Compound	System	Functional	Remark	Transition level above valence band of amorphous HfO2 (+2/0) [eV]
a regular O atom (as a self-trapping site) near the interface of amorphous HfO2 on amorphous SiO2	1.1 Å into the amorphous HfO2 from interface 1, at a site bonded to 2 Hf	HISS	one site in one model; the glass itself may hold the carrier; the same calculation in HSE06 missed its lab check	0.78